First-principles data

r²SCAN ΔSCF on r²SCAN+rVV10 geometries predicts that a Cl atom (bonded to Ti, and to Hf of the surface) of intact adsorbed TiCl4 on fluorinated m-HfO2(-111) slab with 18.3 F atoms per nm² of surface (coverage = 0.76/nm2) (remark: its lab check passed, but had no case like this; the surface is metastable, as it has a lower form; partly dissociated, with a bond stretched by over 18%; a bond of the surface opens) has a Cl 2p3/2 core-level binding energy (CLBE, from the surface's pre-adsorption vacuum level, aligned to one measured peak) of 205.38 eV.
HSE06 ΔSCF on r²SCAN+rVV10 geometries predicts that a Cl atom (in ClH3NSi; bonded to Si) of the adsorbed product of the step O-SiHCl2* + NH3 → O-SiHCl(NH2)* + HCl (earlier: SiHCl3 binds at O-H and loses Cl as HCl) on (101) surface of α-cristobalite SiO2 with a single-silanol density of 4.9 nm⁻² (coverage = 0.61/nm2) (remark: its lab check passed, but had no case like this; the product may have lower forms) has a Cl 2p3/2 core-level binding energy (CLBE, from the surface's pre-adsorption vacuum level, aligned to one measured peak) of 206.00 eV.